monoclinic SnI$_{4}$ (tin(IV) iodide) (space group P2$_{1}$/c); a fit to the RPA's screening (on r²SCAN's bands); inverse range of the screening 1.12 Å⁻¹
monoclinic ordered Sb$_{2}$Se$_{1.5}$S$_{1.5}$ (space group P2$_{1}$/m); a fit to the RPA's screening (on r²SCAN's bands); inverse range of the screening 1.20 Å⁻¹
tetragonal Na$_{2}$CuTaSe$_{4}$ (space group P-42m); a fit to the RPA's screening (on r²SCAN's bands); inverse range of the screening 1.05 Å⁻¹
tetragonal BeCdGe$_{2}$P$_{4}$ (space group I-4); a fit to the RPA's screening (on r²SCAN's bands); inverse range of the screening 1.25 Å⁻¹
trigonal Mg$_{4}$Sb$_{2}$O$_{9}$ (space group P-3c1); a fit to the RPA's screening (on r²SCAN's bands); inverse range of the screening 1.43 Å⁻¹
wurtzite zinc telluride; a fit to the RPA's screening (on r²SCAN's bands); inverse range of the screening 1.16 Å⁻¹
c-indium oxide; a fit to the RPA's screening (on r²SCAN's bands); inverse range of the screening 1.37 Å⁻¹
tetragonal ordered Cd$_{0.2}$Zn$_{0.8}$Se (space group I-4m2); a fit to the RPA's screening (on r²SCAN's bands); inverse range of the screening 1.21 Å⁻¹
orthorhombic CaGa$_{2}$S$_{4}$ (calcium thiogallate) (space group Imma); a fit to the RPA's screening (on r²SCAN's bands); inverse range of the screening 1.25 Å⁻¹
triclinic ordered GeSe$_{0.25}$S$_{0.75}$ (space group P-1); a fit to the RPA's screening (on r²SCAN's bands); inverse range of the screening 1.25 Å⁻¹
ilmenite magnesium metastannate; a fit to the RPA's screening (on r²SCAN's bands); inverse range of the screening 1.44 Å⁻¹
tetragonal indium sulfide; a fit to the RPA's screening (on r²SCAN's bands); inverse range of the screening 1.23 Å⁻¹
Sr8P5F (space group P1); a fit to the RPA's screening (on r²SCAN's bands); inverse range of the screening 1.19 Å⁻¹
monoclinic Lu$_{6}$Ge$_{4}$O$_{17}$ (space group P2/c); a fit to the RPA's screening (on r²SCAN's bands); inverse range of the screening 1.39 Å⁻¹
tetragonal Ag$_{3}$CuS$_{2}$ (space group I4$_{1}$/a); a fit to the RPA's screening (on r²SCAN's bands); inverse range of the screening 1.32 Å⁻¹
AgAlGeSe4 (space group I-4); a fit to the RPA's screening (on r²SCAN's bands); inverse range of the screening 1.19 Å⁻¹
orthorhombic Zn$_{2}$SiO$_{4}$ (zinc silicate) (space group Pbca); a fit to the RPA's screening (on r²SCAN's bands); inverse range of the screening 1.40 Å⁻¹
Ba3V2O8 (space group R-3m); a fit to the RPA's screening (on r²SCAN's bands); inverse range of the screening 1.38 Å⁻¹
tetragonal ZnBeSi$_{2}$N$_{4}$ (space group I-4); a fit to the RPA's screening (on r²SCAN's bands); inverse range of the screening 1.48 Å⁻¹
AgZnGaTe3 (space group I-42d); a fit to the RPA's screening (on r²SCAN's bands); inverse range of the screening 1.16 Å⁻¹
monoclinic BiIn$_{2}$GaS$_{6}$ (space group P2$_{1}$/m); a fit to the RPA's screening (on r²SCAN's bands); inverse range of the screening 1.24 Å⁻¹
tetragonal ordered Mg$_{0.6}$Hg$_{0.4}$Se (space group I-4m2); a fit to the RPA's screening (on r²SCAN's bands); inverse range of the screening 1.14 Å⁻¹
monoclinic Ga$_{2}$Si$_{2}$O$_{7}$ (space group P2$_{1}$/c); a fit to the RPA's screening (on r²SCAN's bands); inverse range of the screening 1.43 Å⁻¹
InTe (space group P63/mmc); a fit to the RPA's screening (on r²SCAN's bands); inverse range of the screening 1.14 Å⁻¹